Task: estimate the r2SCAN ΔSCF on r2SCAN+rVV10 geometries result for a surface Hf atom (bonded to 4 O and 3 H, and to B of the adsorbate; 0.8 Å below the adsorbate-free surface's top heavy atom) beside reacted B2H6 (split into BH2 (on Hf and O) and BH4 (on Hf)) on clean monoclinic HfO2(001) surface (θ = 0.95 nm⁻²) (remark: its lab check passed, but had no case like this; the surface is metastable, as it has a lower form; other products may be lower; less sure for a transition metal in a compound).
Answer: core-level Hf 4f7/2 binding-energy shift (relative to the substrate's own line) -0.15 eV, initial-state part of the Hf 4f7/2 shift (relative to the substrate's own line) -0.34 eV and final-state (screening) part of the Hf 4f7/2 shift (relative to the substrate's own line) 0.19 eV